{"compound": "indium sesquioxide", "space_group": "C2/m", "system": "uniaxial strain ε = +1.5% along [100]", "method": "DFT-r2SCAN", "minimum optical phonon frequency ω_min at the Γ point (imaginary modes negative) [cm⁻¹]": 69.97}
{"compound": "Li2RaGeSe4", "space_group": "I-42m", "system": "+1.6% biaxial strain in the (001) plane", "method": "DFT-HSE06", "V/N [A^3/atom]": 27.2}
{"compound": "TaSrN2", "space_group": "R-3m", "system": "same cell size and shape as CaTaN2", "method": "BEEF-vdW", "near-Fermi-level density of states (DOS, window half-width ≈ 0.2 eV) [states/eV per atom]": 0.342, "avg. Fermi velocity v_F [10⁵ m/s]": 5.700}
{"compound": "Nb4W2C5Si", "space_group": "P3m1", "method": "DFT-r2SCAN", "crystallographic density D_x [g/cm3]": 9.610, "⟨d_NN⟩ [Å]": 2.248, "lattice parameter along the a axis [Å]": 3.002, "c-axis length [Å]": 18.32, "average distance from the Nb site to its first coordination shell [Å]": 2.271}
{"compound": "SrPdP", "space_group": "P63/mmc", "method": "PBEsol+SOC", "enthalpy of formation [eV atom⁻¹]": -1.02}
{"compound": "PbK2Se2O8", "space_group": "R-3m", "system": "(11-20) in-plane biaxial strain of -2.4%, no out-of-plane cell relaxation", "method": "DFT-r2SCAN", "⟨d_NN⟩ [Å]": 1.858, "shortest center-to-vertex distance in the O coordination polyhedron [Å]": 1.635, "largest O–ligand distance in the first coordination shell [Å]": 1.648}
{"compound": "SnInAg10", "space_group": "C2/m", "system": "(001) in-plane biaxial strain of +3%, no out-of-plane cell relaxation", "method": "DFT-r2SCAN", "minimum optical phonon frequency ω_min at the Γ point (imaginary modes negative) [cm⁻¹]": 35.82}
{"compound": "Bi2Si2O7", "space_group": "C2/m", "system": "at a pressure of 12 GPa", "method": "DFT-HSE06", "calculated E_g (direct) [eV]": 4.122}
{"compound": "CdCaAsH", "space_group": "P63mc", "method": "B3PW91", "calculated E_g (direct) [eV]": 2.335}
{"compound": "Sn4AuAgNi4Pd2", "space_group": "Immm", "method": "BEEF-vdW", "V/N [A^3/atom]": 18.8}
{"compound": "ZnK2O2", "space_group": "I4/mmm", "method": "DD-r2SCANH", "calculated E_g (direct) [eV]": 5.156}
{"compound": "Ni2LaAlAs2", "space_group": "P-3m1", "method": "DFT-HSE06", "minimum optical phonon frequency ω_min at the Γ point (imaginary modes negative) [cm⁻¹]": 61.78}
{"compound": "wurtzite magnesium telluride", "space_group": "P63mc", "system": "+0.75% (0001) biaxial strain", "method": "DFT-r2SCAN", "strain energy [meV/atom]": 0.785, "mean in-plane stress (negative in compression) [GPa]": 0.497}
{"compound": "Heusler Co2MnTi", "space_group": "Fm-3m", "method": "r2SCAN+rVV10", "remark": "doubtful", "V/N [A^3/atom]": 12.4}
{"compound": "CaSrCs2I6", "space_group": "Fm-3m", "method": "DFT-HSE06", "V/N [A^3/atom]": 50.5}
{"compound": "AlPSSe3", "space_group": "P1", "method": "DFT-r2SCAN", "V/N [A^3/atom]": 25.8}